We ran r2SCAN+U on Y2MnCrO6 in P21/c and found that its isochoric specific heat at 298 K is 0.506 J/(g K).

When hexagonal Sr5V3O13 in P6_3/m, hexagonal is calculated with DFT-r2SCAN, the isochoric specific heat at 298 K is 0.510 J/(g K).

We ran DFT-r2SCAN on rhombohedral Ba3Al(BO3)3 in R-3, rhombohedral and found that its isochoric specific heat at 298 K is 0.434 J/(g K).

When Li2Sn(OH)6 in P21/c is calculated with DFT-r2SCAN, the isochoric specific heat at 298 K is 0.872 J/(g K).

When orthorhombic Sr3SnSe4 in Pmm2, orthorhombic is calculated with r2SCAN+rVV10, the isochoric specific heat at 298 K is 0.278 J/(g K).

We ran DFT-r2SCAN on barite-type BaBeF4 and found that its isochoric specific heat at 298 K is 0.528 J/(g K).

When orthorhombic SrGa4S7 in Pmn2_1, orthorhombic is calculated with DFT-r2SCAN, the isochoric specific heat at 298 K is 0.453 J/(g K).

When tetragonal AgI is calculated with r2SCAN+rVV10, the isochoric specific heat at 298 K is 0.210 J/(g K).

We ran r2SCAN+rVV10 on monoclinic Na2H2P2O6·6H2O in C2/c, monoclinic and found that its isochoric specific heat at 298 K is 1.22 J/(g K).

We ran r2SCAN+rVV10 on tetragonal AgInGeSe4 in I-4, tetragonal and found that its isochoric specific heat at 298 K is 0.272 J/(g K).

We ran r2SCAN+rVV10 on orthorhombic KHg(CN)2Cl·H2O in Pnma, orthorhombic and found that its isochoric specific heat at 298 K is 0.536 J/(g K).

When Na4Mn2O5 in Fddd is calculated with r2SCAN+U, the isochoric specific heat at 298 K is 0.788 J/(g K).

We ran DFT-r2SCAN on Rb4PbO4 in P-1 and found that its isochoric specific heat at 298 K is 0.333 J/(g K).

We ran DFT-r2SCAN on KPF6 in R-3 and found that its isochoric specific heat at 298 K is 0.790 J/(g K).

When cubic Cs2UBr6 in Fm-3m, cubic is calculated with r2SCAN+U, the isochoric specific heat at 298 K is 0.224 J/(g K).

We ran DFT-r2SCAN on monoclinic BaBiMgF7 in P2_1/c, monoclinic and found that its isochoric specific heat at 298 K is 0.436 J/(g K).